MoTiNa2O6 in R3, no. 146
functional: r²SCAN+U
formation energy: -2.4 eV atom⁻¹

rock-salt LaTe in Fm-3m
functional: DFT (PBEsol)
formation energy: -1.6 eV atom⁻¹
measured: formation enthalpy = -279.2 kJ/mol (298 K, Knudsen effusion mass spectrometry)

V3B4 in Immm
functional: r2SCAN meta-GGA
formation energy: -0.9 eV atom⁻¹
measured: formation enthalpy = -486.6 kJ/mol (298 K)

V2SiO5 in P-1, no. 2
functional: r²SCAN+U
formation energy: -2.7 eV atom⁻¹

SnIn3O6 in Ibca, no. 73
functional: r2SCAN meta-GGA
formation energy: -1.7 eV atom⁻¹

β-magnesium arsenide in P-3m1, no. 164
functional: r²SCAN+rVV10
formation energy: -0.8 eV atom⁻¹
measured: Mg3As2 (phase not stated): formation enthalpy = -440 kJ/mol, or -0.91 eV/atom (298 K, Knudsen effusion mass spectrometry)

MgGeWO6 in P42nm, no. 102
functional: r²SCAN+U
formation energy: -2.3 eV atom⁻¹

Sn3LaP3 in C2/m, no. 12
functional: HSE06 hybrid DFT
formation energy: -0.5 eV atom⁻¹